Computed values

amorphous TiSi2O6, one Cl2 molecule, at one cell's lowest site, centred 2.98 Å from the nearest atom of the undisturbed glass, closest contact Cl to O 3.22 Å, at rest by r2SCAN+rVV10 (remark: a learned potential made the glass; bonds of the glass change; for the intact gas, which may also react with the glass) -> highest harmonic vibrational wavenumber of the guest in the rigid glass 550 cm^-1, harmonic vibrational frequency of the guest's 2nd highest mode with the glass atoms frozen 100 cm^-1, 3rd highest harmonic vibrational wavenumber of the guest in the rigid glass 90 cm^-1, 4th highest harmonic frequency of the guest (host atoms fixed) 70 cm^-1, 5th highest harmonic frequency of the guest (host atoms fixed) 60 cm^-1, 6th highest harmonic frequency of the guest (host atoms fixed) 30 cm^-1
amorphous SiOₓ with x = 1.75 (modelled as Si40O70), one He atom, at one cell's bottleneck, in a ring of 7 Si and 7 O atoms, centred 2.07 Å from the nearest atom of the undisturbed glass, closest contact He to O 2.28 Å, at the transition state by r2SCAN+rVV10 (remark: the glass is a bond-switching model) -> highest harmonic vibrational wavenumber of the guest in the rigid glass 510 cm^-1, harmonic vibrational frequency of the guest's 2nd highest mode with the glass atoms frozen 300 cm^-1
glassy As2Se3, one N2 molecule, at rest in the deepest energy well of a single cell, centered 2.76 Å from the closest atom of the undisturbed matrix, with a closest contact of 3.13 Å between N and Se by r2SCAN+rVV10 (remark: a learned potential made the glass) -> highest harmonic vibrational wavenumber of the guest in the rigid glass 2440 cm^-1, harmonic vibrational frequency of the guest's 2nd highest mode with the glass atoms frozen 180 cm^-1, 3rd highest harmonic vibrational wavenumber of the guest in the rigid glass 160 cm^-1, 4th highest harmonic frequency of the guest (host atoms fixed) 130 cm^-1, 5th highest harmonic frequency of the guest (host atoms fixed) 110 cm^-1, 6th highest harmonic frequency of the guest (host atoms fixed) 90 cm^-1
glassy ZnSnO3, one H2 molecule, TS geometry at one supercell's bottleneck, centred 1.52 Å from the nearest atom of the empty host, with a closest H–O contact of 1.85 Å by r2SCAN+rVV10 (remark: a learned potential made the glass; bonds of the glass change; for the intact gas, which may also react with the glass; one of the path's saddles is unconfirmed, so the barrier may be too low; a lower path may be missing) -> highest harmonic vibrational wavenumber of the guest in the rigid glass 4130 cm^-1, harmonic vibrational frequency of the guest's 2nd highest mode with the glass atoms frozen 940 cm^-1, 3rd highest harmonic vibrational wavenumber of the guest in the rigid glass 860 cm^-1, 4th highest harmonic frequency of the guest (host atoms fixed) 800 cm^-1, 5th highest harmonic frequency of the guest (host atoms fixed) 740 cm^-1